Calculated properties

compound; symmetry; system; functional; remark; result
amorphous SiO2 surface with an OH density of 4.1 nm⁻²; -; "reaction O-[C3H9Si]* + MoCp2H2 → O-MoH(C5H5)2* + [C3H9Si]H (MoCp2H2 = bis(cyclopentadienyl)dihydridomolybdenum) at a full inhibitor layer of (dimethylamino)trimethylsilane (bound by SiMe3(NMe2) + H* → SiC3H9* + C2H7N; 2.8 per nm²), 1.45 nm² surface unit cell"; optB88-vdW//r²SCAN+rVV10; "not checked against measurements; one patch of a glass that a learned potential made; the slab has a lower form"; "E(adsorbed products) − E(separated reactants) 1.07 eV; E(separated products) − E(separated reactants) 0.65 eV"
adsorbed Cu monomer on compressively strained Ir(111) (1.5%, biaxial); -; -; RPBE; not checked against measurements; ΔE_hop, easy direction 0.129 eV
substitutional defect W_S in an unsupported 2H-MoS2 sheet one monolayer thick; -; -; HSE06; such values missed their lab check; "(2+/+) level relative to the valence band maximum -0.41 eV; (2+/+) level's depth below the conduction band minimum 2.63 eV; charge-state transition energy E(+2/+1) on the absolute vacuum scale -6.79 eV; (+/0) level relative to the valence band maximum 0.96 eV; (+/0) level's depth below the conduction band minimum 1.27 eV; charge-state transition energy E(+1/0) on the absolute vacuum scale -5.42 eV"
ScCuSi; P-62m; r2SCAN structure; r²SCAN + Boltzmann transport with a constant relaxation time; "this method missed its lab check on Hall coefficients for a constant mean free path; so anisotropic that a polycrystal's value can lie far from the mean"; "weak-field ordinary Hall coefficient at 295 K with the magnetic field along the a axis -4.92 ×10⁻¹⁰ m³/C; normal Hall coefficient at 295 K in a weak magnetic field parallel to c (negative for n-type conduction) 27.7 ×10⁻¹⁰ m³/C; ordinary Hall effect (OHE) coefficient averaged over orientations at 295 K (weak field, negative for electrons) 5.95 ×10⁻¹⁰ m³/C"
asymmetric Σ3 (77-8)/(-1-14) grain boundary with a [1-10] tilt axis in bcc Ta; -; -; LAK + Landauer transport; the same calculation in r2SCAN missed its lab check; "Sharvin-corrected specific resistance 0.477 fΩ m²; electron reflection coefficient R (mean), (77-8) side incidence 43.2 %; electron reflection coefficient R (mean), (-1-14) side incidence 44.9 %; ballistic Landauer conductance per unit area 0.9244 ×10¹⁵ S/m²"
CCN* → C2* + N* on Ru(0001); -; -; r²SCAN+rVV10//rev-vdW-DF2; the same calculation in rev-vdW-DF2 missed its lab check; ETS − EIS, with the adsorbed reactant as initial state 1.03 eV
a Si dangling bond (backed by three Si) near the interface of SiO2 on Si(001) (model 3); -; 0.9 Å into the Si from interface 2; HSE06; "one site in one model; one charge is only metastable; this method failed its lab check"; "vertical trap level ET − EV(Si) for charge +1 → 0 0.11 eV; E(q = 0, geometry of q = +1) − E(q = 0, relaxed geometry) 0.23 eV; ΔQ (+1/0) 2.1 amu^½ Å"
amorphous HfO2 surface with an OH density of 6.7 nm⁻²; -; "reaction [C2H3O2]* + HfCp2Me2 → Me* + [C2H3O2]Hf(C5H5)2Me* (HfCp2Me2 = bis(cyclopentadienyl)dimethylhafnium) at a full inhibitor layer of acetic acid (bound by AcOH + OH* → C2H3O2* + H2O; 6.7 per nm²), 1.19 nm² surface unit cell"; optB88-vdW//r²SCAN+rVV10; "not checked against measurements; from a constrained structure, not a true saddle; one patch of a glass that a learned potential made"; "ΔETS (vs. separated reactants) 0.81 eV; reaction barrier from the adsorbed state 1.82 eV"
the reaction MoF6* → MoF5* + F* on Mo(110) precovered with 10.7 NH per nm²; -; 1.12 nm² cell; rev-vdW-DF2; "this method missed its lab check on clean surfaces' barriers; DFT didn't follow the whole path; the clean surface's value is doubtful; it binds differently on the clean surface"; ΔEa,app (covered − clean), with gas-phase reference states 0.20 eV
initially bare Cu(100), after adsorbing 7.9 O per nm²; -; 1.01 nm² cell; r²SCAN+rVV10; from a provisional projection; "initial mean ICOHP of intact Cu–Cu backbonds, surface Cu later bonded to 2 added O -0.91 eV; avg. ICOHP (Cu–Cu back bonds, intact), after modification, surface Cu bound to 2 added O -0.62 eV"
Ni(iPr-amd)2 adsorbed on Al/Ni-terminated NiAl(110) precovered with 7.3 CH3 per nm²; -; 1.64 nm² cell, iPr-amd: N,N'-diisopropylacetamidinate; RPBE//rev-vdW-DF2; the same calculation in rev-vdW-DF2 missed its lab check on clean surfaces; adsorption energy, with more negative values meaning stronger binding 0.92 eV
homogeneous gas reaction in which RhCl(CO)2 oxidatively adds N2H4 to afford Rh(NH2)2Cl(CO)2; -; -; PBE0-D3(BJ)//ωB97X-D3(BJ); "the same calculation in ωB97M-V missed its lab check on activation energies; spin-contaminated"; enthalpy barrier at 298 K with respect to the free reactants on the singlet potential energy surface 57.1 kJ/mol
otherwise clean Si(001)-(2×1) surface; -; "reaction CH2* → CH* + H* (decomposition of an adsorbed fragment; the group's H moves to a surface Si atom that is bonded to its site) bridging neighbouring atoms of two dimers in one row (Si and Si), surface cell area 2.36 nm²"; r²SCAN+rVV10; "this method missed its lab check on barriers; a state with two lone dangling bonds may have a lower, spin-polarized form"; "reaction barrier 2.07 eV; reverse activation energy 1.22 eV"
reaction Si(OH)3-SiH3 + OH⁻ (Si-Si cleavage, aqueous, Si cluster model); -; plus 2 explicit H2O, etchant conc. 1 M, proceeding associatively; LC-ωPBE-D3(BJ)/SMD//B3LYP-D4; this method missed its lab check; "Gibbs free energy of the reactant complex relative to the separated reactants at 25 °C -21.1 kJ/mol; G(TS1) − G(separated reactants) for Si–O bond formation with H transfer at 25 °C 27.0 kJ/mol; relative Gibbs energy of intermediate 1 (adduct, 25 °C, separated reactants = 0) 9.0 kJ/mol; relative Gibbs energy of TS2 (Si-Si cleavage, 25 °C, separated reactants = 0) 20.4 kJ/mol; second-intermediate free energy referenced to the free reactants (bond broken, entering group bonded to the centre, 25 °C) -11.3 kJ/mol; ΔG(separated reactants → H-transfer TS3) at 25 °C -11.4 kJ/mol"
amorphous In-Ga-Zn oxide (In:Ga:Zn = 5:1:6); -; "In atom (neighbours O at 2.13, 2.19, 2.23, 2.26 and 2.32 Å; H at 1.87 Å; nearest metal In at 3.29 Å; 1.87 Å from the defect) at interstitial H (charge -1; as H on metal; nearest metals In at 1.9 Å, In at 1.9 Å, In at 2.8 Å, Zn at 3.0 Å and Zn at 3.2 Å)"; LAK on r²SCAN geometries; "such values missed their lab check, which had only other elements; a learned potential made the glass; usually not the lowest form at this charge; the sign means little, as η is near 1"; "¹¹⁵In C_Q 165 MHz; asymmetry parameter of the nuclear quadrupole interaction 0.86"
Cu2O(100) with 5.6 bridging OH/nm² (model of native copper oxide); -; "reaction [C2H5O]* + HfCl4 → Cl* + [C2H5O]HfCl3 at a full inhibitor layer of ethanol (bound by EtOH + OH* → C2H5O* + H2O; 5.6 per nm²), 1.43 nm² surface unit cell"; rev-vdW-DF2//r²SCAN+rVV10; "not checked against measurements; a higher saddle may lie on the way; an unconfirmed saddle"; "ΔETS (vs. separated reactants) 0.69 eV; reaction barrier from the adsorbed state 0.99 eV"
abstraction MoO2F2(g) + SiH3(g) → MoO2F(g) + SiH3F(g); -; -; ωB97M-V//ωB97X-D3(BJ); "this method missed its lab check on activation energies; a far lower saddle may exist"; ΔH‡(298 K) relative to separated reactants on the doublet surface -14.1 kJ/mol
amorphous Al2O3 with 7.2 OH per nm²; -; "reaction [C6H6N]* + Mo(cht)(CO)3 → [C6H6N]Mo(cht)(CO)2* + CO (Mo(cht)(CO)3 = tricarbonyl(cycloheptatriene)molybdenum) at a full inhibitor layer of aniline (bound by aniline + OH* → C6H6N* + H2O; 4.5 per nm²), 1.11 nm² cell"; rev-vdW-DF2//r²SCAN+rVV10; "not checked against measurements; from a constrained structure, not a true saddle; one patch of a glass that a learned potential made; the slab has a lower form"; "ΔETS (vs. separated reactants) 5.45 eV; reaction barrier from the adsorbed state 5.97 eV"
In in place of one Al atom 2.5 Å below the Al/Sc-terminated Al3Sc(111) surface; -; -; RPBE on rescaled rev-vdW-DF2 geometries; the same calculation in rev-vdW-DF2 missed its lab check on pure metals; "substitution energy of In for Al (In referenced to gas-phase InH3 minus 3/2 H2, Al to solid Al) -1.27 eV; energy of the impurity at this site relative to the same kind of site 4.9 Å deep (negative means more stable here) -0.05 eV"
free-standing (001) slab of monoclinic (P21/c) ZrO2 with 6 cation layers; -; 2 O replaced by 2 F apiece on each surface per 27 Å² cell; r²SCAN+rVV10; not checked against measurements; "surface energy (mean of both faces, relative to the crystal and free HF and H2O at 0 K) -0.97 J/m2; energy with respect to the bulk monoclinic (P21/c) phase and isolated HF and H2O molecules at 0 K -271.3 meV per cation; ΔE_rxn per O exchanged for 2 F (clean-slab reference, HF consumed, H2O formed, negative if favored) -2.343 eV; magnitude of the vacuum-level offset between the two faces 0.00 eV; ionisation potential shift relative to the clean slab (measured from the bulk valence band maximum, averaged over the two faces) 1.71 eV"
the transition state of the gas-phase oxidative addition Ni(CO)3 + HI → NiHI(CO)3; -; singlet path, step 2 of 2; ωB97X-D3(BJ); -; "absolute frequency of the imaginary mode 252 1/cm; net Hirshfeld charge on the first reactant moiety 0.33 e"
aqueous half-reaction [RuO2(H2O)4]²⁺ + 2 e⁻ ⇌ [Ru(OH)4(H2O)2]; -; -; LC-ωPBE-D3(BJ)/SMD//B3LYP-D4 with no outer waters and a literature proton hydration energy; "the same calculation in ωB97M-V/SMD missed its lab check; the method's mean absolute error on like measurements is 0.44 V"; standard reduction potential on the SHE scale 1.66 V
wurtzite AlN with Hf on 4.17% of the cation sites and C on 4.17% of the anion sites; -; fully relaxed, single Al46Hf2C2N46 SQS; r2SCAN; not checked against measurements; "lattice constant a 3.143 angstrom; unit-cell dimension along the c axis 4.967 angstrom"
Int2 (Si(NH2)3-NHBH2 + H3PO4, Si–N cleavage, SiBN cluster model, aq.); -; "3 further explicit waters, etchant at 1 mol/L, associative path; at this point: adduct"; ωB97M-V/SMD//B3LYP-D4; -; "Si-N Wiberg bond order (bond to the leaving group) 0.37; intrinsic atomic orbital (IAO) charge on the Si center 1.77 e; charge of the departing N atom in the intrinsic atomic orbital basis -0.82 e; Wiberg bond order (WBO) of the new silicon–oxygen bond 0.72"